First-principles data

Q: What does r²SCAN give for H interstitial near the interface of a-SiO₂ and the (2̄01) face of β-phase Ga₂O₃ (host a-SiO₂, depth from interface 2: 1.5 Å, bonded neighbors: 1 O at q = +1, 1 Ga at q = -1) (remark: one site in one model; a metastable level in HSE06; the H stays a proton, with its electrons on the stack's own atoms; the same calculation in HSE06 missed its lab check)?
A: The defect transition energy (0/-1) measured upward from the top of the β-Ga₂O₃ valence band is 1.94 eV.

Q: What does r²SCAN give for an O vacancy with added N near the interface of amorphous Al2O3 on β-Ga2O3(-201) (1.1 Å into the amorphous Al2O3 from interface 1) (remark: one site in one model; a metastable level in HSE06; the same calculation in HSE06 missed its lab check)?
A: The defect transition energy (+2/+1) measured upward from the top of the β-Ga₂O₃ valence band is 1.11 eV.